Simulation summary

r²SCAN+D3(BJ) gives the neutral oxygen interstitial in GaIn2Sb3 in P2_1 (24-atom cell) a calculated maximum bandgap in the neighbourhood of the Fermi energy of 0.209 eV and a calculated gap between the highest occupied and lowest unoccupied levels of 0.209 eV. HSE06 predicts that phosphorus replacing silicon (site 3 of 8) in GeSi7 in P-4m2 (3.57% P) has a calculated maximum bandgap in the neighbourhood of the Fermi energy of 0.589 eV and a calculated gap between the highest occupied and lowest unoccupied levels of 0.000 eV.